Computed values

orthorhombic V5Ni (Cmcm, #63)
functional: DFT (r2SCAN)
density: 6.81 g/cm³
energy of cohesion: 4.75 eV per atom
D(EF): 0.994 per eV per atom

orthorhombic Pt2Au2ZrO5 (Pmn21, #31)
functional: DFT (r2SCAN)
density: 11.87 g/cm³
formation energy ΔEcp relative to the most competing phases: 175 meV per atom
energy of cohesion: 5.05 eV per atom

IrTeF7 (P-1)
functional: r²SCAN+rVV10
ΔHf: -1.91 eV per atom

trigonal MnCo3GaAl (P3m1, #156)
functional: DFT (r2SCAN)
ΔHf: -0.31 eV per atom

hexagonal Fe4Ru3Pd (P-6m2, #187)
functional: DFT (r2SCAN)
largest atom-resolved magnetic moment: 2.98 μB
magnetization: 0.00 T
magnitude of the spin polarisation P at the Fermi energy: 0.00 %
min(E_non-FM) − EFM: -172 meV per magnetic atom

tetragonal ScSn2Bi3 (P4/nmm, #129)
functional: r²SCAN+rVV10
volume per atom: 28.8 Å³ per atom

hexagonal V2OS3 (P-6m2, #187)
functional: r²SCAN+rVV10
ΔHf: -1.24 eV per atom

monoclinic BeB2C4 (Cm, #8)
functional: DFT (r2SCAN)
volume per atom: 8.1 Å³ per atom

cubic AmFe2 (Fd-3m, #227)
functional: DFT (r2SCAN)
density: 11.91 g/cm³
formation energy ΔEcp relative to the most competing phases: 128 meV per atom
energy of cohesion: 3.75 eV per atom
D(EF): 1.59 per eV per atom

Cu3O4 (P21)
functional: r²SCAN+U
volume per atom: 10.1 Å³ per atom

HgNiO3 (R-3c)
functional: DFT (r2SCAN)
shear modulus μ: 72 GPa
elastic modulus: 190 GPa

hexagonal GaGe3N5 (P63/mmc, #194)
functional: DFT (r2SCAN)
volume per atom: 12.7 Å³ per atom

tetragonal Cr5CoGa3 (I4mm, #107)
functional: DFT (r2SCAN)
remark: the magnetic order is undecided
largest atom-resolved magnetic moment: 2.93 μB
magnetization: 0.00 T
magnitude of the spin polarisation P at the Fermi energy: 0.00 %

monoclinic ZnFeAuSe3 (P21, #4)
functional: r²SCAN+rVV10
ΔHf: -0.39 eV per atom

trigonal BiNi2AlO6 (P-3c1, #165)
functional: r²SCAN+U+rVV10
largest atom-resolved magnetic moment: 1.68 μB
magnetization: 0.00 T
min(E_non-FM) − EFM: -4 meV per magnetic atom

orthorhombic MoTe (Cmcm, #63)
functional: r²SCAN+rVV10
net magnetic moment μ: 0.00 μ_B/atom

monoclinic yttrium nickelate perovskite
functional: r²SCAN+U
largest atom-resolved magnetic moment: 1.48 μB
magnetization: 0.22 T
min(E_non-FM) − EFM: 29 meV per magnetic atom
experiment: ordered moment 0.7 μB (monoclinic perovskite, for Ni, Ni4+ site of charge-disproportionated structure)

rhombohedral Fe2AlVO6 (R3, #146)
functional: r²SCAN+U
shear modulus μ: 93 GPa
elastic modulus: 244 GPa

cubic VGe (Pm-3m, #221)
functional: DFT (r2SCAN)
density: 6.84 g/cm³
formation energy ΔEcp relative to the most competing phases: 201 meV per atom
energy of cohesion: 4.41 eV per atom
D(EF): 0.41 per eV per atom

trigonal LiPb4MnTa5S11 (P3m1, #156)
functional: r²SCAN+rVV10
volume per atom: 20.3 Å³ per atom

orthorhombic ordered Ge0.625Si0.375O2 (Cmmm, #65)
functional: DFT (r2SCAN)
incompressibility: 273 GPa

trigonal Ti2SnS6 (P-31m, #162)
functional: hybrid DFT (HSE06)
calculated smallest valence-to-conduction band separation at the same k-point: 1.19 eV
calculated electronic band gap Eg with SOC included: 0.69 eV

orthorhombic Ni3Al4 (Cmmm, #65)
functional: DFT (r2SCAN)
density: 5.20 g/cm³
formation energy ΔEcp relative to the most competing phases: 28 meV per atom
energy of cohesion: 4.67 eV per atom
D(EF): 0.33 per eV per atom

tetragonal Ni4Pd11In (I4/mmm, #139)
functional: DFT (r2SCAN)
largest atom-resolved magnetic moment: 1.09 μB
magnetization: 0.32 T
magnitude of the spin polarisation P at the Fermi energy: 59 %
min(E_non-FM) − EFM: 10 meV per magnetic atom

monoclinic BaMn4F11 (P21, #4)
functional: DFT (r2SCAN)
shear modulus μ: 18 GPa
elastic modulus: 49 GPa

monoclinic Bi3InTe6 (C2/m, #12)
functional: r²SCAN+rVV10
ΔHf: -0.29 eV per atom

monoclinic BiNi3O6 (C2, #5)
functional: r²SCAN+U+rVV10
net magnetic moment μ: 0.10 μ_B/atom

rhombohedral Ni2SiTe4 (R3m, #160)
functional: r²SCAN+rVV10
ΔHf: -0.17 eV per atom

rhombohedral SrZr2N2S2 (R-3m, #166)
functional: DFT (r2SCAN)
density: 4.93 g/cm³
formation energy ΔEcp relative to the most competing phases: 111 meV per atom
energy of cohesion: 6.10 eV per atom

cubic LiPd7 (Fm-3m, #225), start: r²SCAN
functional: G0W0 from r²SCAN
quasiparticle renormalization factor Z at EF from G₀W₀ on top of r²SCAN: 0.66
G0W0 band narrowing at the Fermi level (r2SCAN starting point): 8 %
G0W0 occupied bandwidth (r2SCAN starting point): 7.21 eV

colquiriite-type LiCaFeF6
functional: r²SCAN+U
remark: the magnetic order is undecided
largest atom-resolved magnetic moment: 4.10 μB
magnetization: 0.00 T
min(E_non-FM) − EFM: 0.0 meV per magnetic atom

cubic V3Ni2Si (Fd-3m, #227)
functional: DFT (PBEsol)
ΔHf: -0.33 eV per atom